Calculated properties

Task: estimate the r2SCAN meta-GGA result for a neutral Si vacancy (V_{Si}) (site 1 of 3) in Ru₂Co₃Si₅ [P4/mmm] (40-atom cell).
Answer: electronic density of states near the Fermi level (within about 0.4 eV) 0.250 states/eV per atom, spin polarization ratio near the Fermi energy 20.17 %, net spin magnetic moment per cell 9.69 Bohr magnetons and largest local magnetic moment (spin contribution) 0.970 Bohr magnetons

Q: What does r2SCAN meta-GGA give for Zr-site Nb (Nb_{Zr}) in Hf₃ZrMo₂N₆ [R3] (1 in 4)?
A: The electronic density of states near the Fermi level (within about 0.4 eV) is 0.392 states/eV per atom.

Q: What does AM05 give for TiTa₂Co₉ [Cmmm]?
A: The electronic density of states near the Fermi level (within about 0.4 eV) is 1.173 states/eV per atom.

Task: estimate the DFT (PBEsol) result for NaSn₃ [Pm3̄m].
Answer: electronic density of states near the Fermi level (within about 0.4 eV) 0.454 states/eV per atom

Q: What does DFT (PBEsol) give for a neutral S vacancy (V_{S}) (next to 3 Ta) in TaMoS₄ [P6̄m2] (24-atom cell)?
A: The electronic density of states near the Fermi level (within about 0.4 eV) is 0.250 states/eV per atom.

Q: What does DFT-LDA give for TiV₃Co₄Si₄ [Pm]?
A: The electronic density of states near the Fermi level (within about 0.4 eV) is 0.761 states/eV per atom.

Q: What does DFT (PBE) give for Fe-site Mn (Mn_{Fe}) in FeCoPd₂ [Pmmm] (1 in 8)?
A: The electronic density of states near the Fermi level (within about 0.4 eV) is 0.970 states/eV per atom, the spin polarization ratio near the Fermi energy is -65.54 %, the net spin magnetic moment per cell is 46.2 Bohr magnetons and the largest local magnetic moment (spin contribution) is 3.696 Bohr magnetons.

Q: What does AM05 give for V2TaNbO8 [C222] (remark: doubtful)?
A: The electronic density of states near the Fermi level (within about 0.4 eV) is 0.520 states/eV per atom and the spin polarization ratio near the Fermi energy is 87.94 %.